Ba3PtAs4 in #12, Au_Pt, 1-in-5 replacement by hybrid DFT (HSE06) (remark: doubtful) -> computed E_LUMO − E_HOMO 0.000 eV
Pd3ZnO6 in #65, neutral V_Pd (6-fold site), 40 atoms/cell by hybrid DFT (HSE06) -> computed E_LUMO − E_HOMO 0.500 eV, total magnetic moment per cell 4 μ_B, maximum local spin moment 0.584 μ_B
Cu2ZnGeTe4 in I-42m, Mg substituting for Cu, 1 in 8 by DFT (PBEsol) -> computed E_LUMO − E_HOMO 0.000 eV, computed largest Eg near the Fermi energy 0.304 eV
Li2MnBr5 in Cm, Ni substituting for Mn, 1 in 4 by r2SCAN+rVV10 -> computed E_LUMO − E_HOMO 0.611 eV
InGa2N2As in P3m1, neutral As-on-In antisite (site 1 of 2), 48-atom cell by HISS -> computed E_LUMO − E_HOMO 0.000 eV
Sn3Ge11Si2 in #156, C_Ge (site 8 of 11), 1-in-33 replacement by hybrid DFT (HSE06) -> computed E_LUMO − E_HOMO 0.079 eV
MgLaZnIn in #216, Hg_In, 12.5% Hg substitution by DFT (r2SCAN) -> computed E_LUMO − E_HOMO 0.000 eV
In6GaN7 in #119, As_N (site 1 of 4), 14.3% As substitution by TM -> computed E_LUMO − E_HOMO 0.000 eV
GeSi2 in Pmna, neutral Si vacancy (next to 1 Ge and 3 Si), 24-atom cell by hybrid DFT (HSE06) (remark: doubtful) -> computed E_LUMO − E_HOMO 0.000 eV
cubic Cu3N, Mg_Cu, 1-in-24 replacement by DFT (PBEsol) -> computed E_LUMO − E_HOMO 0.000 eV
TiS2 in #141, Pd_Ti, 1-in-8 replacement by DFT (r2SCAN) -> computed E_LUMO − E_HOMO 0.000 eV
CoB2O4 in #15, Ga_Co, 12.5% Ga substitution by HISS (remark: not the ground state) -> computed E_LUMO − E_HOMO 1.471 eV, total magnetic moment per cell 20 μ_B, maximum local spin moment 2.740 μ_B
Hf4ZrS8Te2, P_S (site 2 of 4) in a sheet, 1-in-24 replacement by WC -> computed E_LUMO − E_HOMO 0.000 eV
InGa5As4Sb2 in Pmm2, Zn substituting for Ga (site 3 of 5), 1 in 10 by SOGGA11 -> computed E_LUMO − E_HOMO 0.000 eV
In4P2AsSb in #6, neutral Sb_In (site 7 of 8), 32 atoms/cell by DFT (PBEsol) -> computed E_LUMO − E_HOMO 0.000 eV
SrBi2O6 in #162, neutral V_Bi, 27 atoms/cell by DFT (PBEsol) -> computed E_LUMO − E_HOMO 0.295 eV
Ga2B2P3Sb in #1, neutral V_Ga (site 1 of 4), 32 atoms/cell by DFT (r2SCAN) -> computed E_LUMO − E_HOMO 0.000 eV, computed largest Eg near the Fermi energy 0.218 eV
SrAg2GeS3Se in P1 by DFT (PBEsol) -> computed E_LUMO − E_HOMO 0.168 eV
Cs2Fe2TeI7 in #1, near configuration by DFT (PBEsol) (remark: not the ground state) -> computed E_LUMO − E_HOMO 0.065 eV
CrF5 in #57, vanadium incorporated on the chromium sublattice, 1-in-4 replacement by HSEsol -> computed E_LUMO − E_HOMO 2.886 eV, total magnetic moment per cell 3 μ_B, maximum local spin moment 0.899 μ_B
In3Al2Sb5 in #8, neutral V_Sb (site 2 of 5), 30 atoms/cell by vdW-DF2 -> computed E_LUMO − E_HOMO 0.000 eV
wolframite-type MgWO4, Ag_Mg, 1-in-4 replacement by DD-RSH-CAM -> computed E_LUMO − E_HOMO 3.300 eV, total magnetic moment per cell 1 μ_B, maximum local spin moment 0.664 μ_B
KSrRhH6 in #216, Ru_Rh, 1-in-8 replacement by hybrid DFT (HSE06) -> computed E_LUMO − E_HOMO 1.940 eV, total magnetic moment per cell 1 μ_B, maximum local spin moment 0.947 μ_B
AgCu2BiF8 in #82, neutral V_Cu (site 1 of 2), 24 atoms/cell by hybrid DFT (HSE06) -> computed E_LUMO − E_HOMO 2.409 eV, total magnetic moment per cell 3 μ_B, maximum local spin moment 0.830 μ_B
SrUSe2O8 in #2, neutral V_O (site 8 of 8), 24 atoms/cell by DSH -> computed E_LUMO − E_HOMO 3.608 eV
Hf3SnSSe7 in #156, neutral V_Se (site 5 of 7), 36 atoms/cell by rVV10 -> computed E_LUMO − E_HOMO 0.000 eV
Ga5AlAs2Sb4 in #6, Si_Sb (site 2 of 4), 25% Si substitution by DFT (PBEsol) -> computed E_LUMO − E_HOMO 0.000 eV
LiF2H in #166, neutral V_Li, 32 atoms/cell by PBEsol0 -> computed E_LUMO − E_HOMO 0.000 eV, total magnetic moment per cell 1 μ_B, maximum local spin moment 0.150 μ_B
In4Ga2AlAs7 in Cm, neutral Ga vacancy (site 1 of 2), 42-atom cell by DFT-LDA -> computed E_LUMO − E_HOMO 0.000 eV
In4Ga3As6Sb in #8, Sn_As (site 2 of 6), 1-in-18 replacement by SCAN+rVV10 -> computed E_LUMO − E_HOMO 0.000 eV
ZrTiSi2Se2 in P4mm, neutral Zr vacancy, 48-atom cell by DFT (r2SCAN) -> computed E_LUMO − E_HOMO 0.000 eV
In3Al3PAs5 in Pm, Si substituting for Al (next to 3 As and 1 P), 1 in 6 by hybrid DFT (HSE06) -> computed E_LUMO − E_HOMO 0.000 eV